Calculated properties

Compound; Space group; System; Functional; Result
(11-20)-oriented Y3ScC2Se2 surface; P3m1, trigonal; thickness t = 5.5 Å; r2SCAN+D3(BJ)-ATM; electron affinity 3.15 eV
PdCo2Ta4Se12; C2/m; sheet, 1 layer; PET-OMat-S+D3(BJ) (machine-learned potential); cleavage energy 0.49 J/m²